## La2BiAl3O9 (P-3m1, no. 164)
r²SCAN results
mass per unit volume: 7.309 g/cm³
mean nearest-neighbour (NN) spacing: 2.042 Å
a-axis length: 5.342 Å
unit cell dimension c: 6.542 Å
mean Bi-site bond distance (CN = 12): 2.670 Å

## ordered SnS0.875Se0.125 (P2/m, no. 10)
r²SCAN results
mass per unit volume: 5.243 g/cm³
mean nearest-neighbour (NN) spacing: 2.904 Å
a-axis length: 7.145 Å
lattice parameter b: 4.124 Å
unit cell dimension c: 13.68 Å
∠(a, c) of the conventional cell: 99.97 degrees

## PdReTe4 (P-3m1, no. 164)
rev-vdW-DF2 results
mass per unit volume: 8.751 g/cm³
mean nearest-neighbour (NN) spacing: 2.713 Å
a-axis length: 3.954 Å
unit cell dimension c: 11.26 Å
mean Re-site bond distance (CN = 6): 2.726 Å

## Ba3Ti2PbO9 (Cmmm, no. 65)
r²SCAN results
mass per unit volume: 6.922 g/cm³
mean nearest-neighbour (NN) spacing: 2.155 Å
a-axis length: 5.776 Å
lattice parameter b: 17.34 Å
unit cell dimension c: 4.114 Å
mean Pb-site bond distance (CN = 6): 2.134 Å

## Ni2Co21B6 (Fm-3m, no. 225)
PBE results
mass per unit volume: 8.359 g/cm³
mean nearest-neighbour (NN) spacing: 2.107 Å
a-axis length: 10.41 Å
mean Ni-site bond distance (CN = 4): 2.353 Å

## LiCdAuSn (F-43m)
r²SCAN results
mass per unit volume: 9.407 g/cm³
mean nearest-neighbour (NN) spacing: 2.922 Å
a-axis length: 6.747 Å
mean Cd-site bond distance (CN = 8): 2.922 Å

## NaInBr4 (P3m1, no. 156)
PBE+D3(BJ) results
mass per unit volume: 4.587 g/cm³
mean nearest-neighbour (NN) spacing: 2.876 Å
a-axis length: 4.153 Å
unit cell dimension c: 11.09 Å
mean Na-site bond distance (CN = 6): 2.920 Å

## Sr2ZnOsO6 (Fm-3m, no. 225)
PBEsol results
mass per unit volume: 7.080 g/cm³
mean nearest-neighbour (NN) spacing: 2.106 Å
a-axis length: 7.906 Å
mean Zn-site bond distance (CN = 6): 2.035 Å